Calculated properties

| crystal | symmetry | case | method | remark | work function [eV] |
|---|---|---|---|---|---|
| (11-20) RhCu3Al6 surface | #156 | d_slab = 6.2 Å | r2SCAN | - | 4.66 |
| Zr2Ni2Sb | - | (100) slab, about 10 Å thick, orientation given in the ordered crystal's axes, with gold in place of the outermost nickel | HSE06 | - | 4.15 |
| (010) Y6Rh5Pd surface | #65 | d_slab = 14.4 Å | HSE06 | - | 3.43 |
| (100) Sc3GeN surface | #127 | d_slab = 9.1 Å | r2SCAN | - | 2.59 |
| (11-20) La2RuAlO6 surface | #148 | d_slab = 11.1 Å | PBEsol | - | 4.28 |
| WIr2Al | P4/mmm | (110) surface, 10.0 Å film | SCAN+rVV10 | - | 5.01 |
| HfZr3CN3 | P4mm | (110) surface, 6.9 Å film | HSE06 | - | 2.29 |
| (100) MgZn3O4 surface | #63 | d_slab = 7.8 Å | LDA | - | 6.10 |
| Pd4Bi3 | I4/mmm | (101) surface, 7.0 Å film | r2SCAN | - | 4.39 |
| (10-10) Sc4Pd2AuGa surface | #166 | d_slab = 6.7 Å | r²SCAN+SOC | - | 3.42 |
| NbCu2 | P6/mmm | (11-20) surface, 6.4 Å film | mBEEF | - | 4.73 |
| (0001) Sr2PtSn6 surface | #164 | d_slab = 12.0 Å | r²SCAN+SOC | doubtful: the cells may differ in a second way, such as a distortion that only some of them made, so their differences needn't come from the stated change | 4.32 |
| InSn | I41/amd | (110) surface, 5.1 Å film | LDA | - | 4.32 |
| (100) NbRu3 surface | #139 | d_slab = 7.7 Å | r²SCAN+SOC | - | 4.38 |
| (010) Nb2Ni2GeSi surface | #26 | d_slab = 7.1 Å | PBEsol | - | 4.26 |
| (010) CoPdAu2Sn4 surface | #12 | d_slab = 10.3 Å | BLYP | - | 4.20 |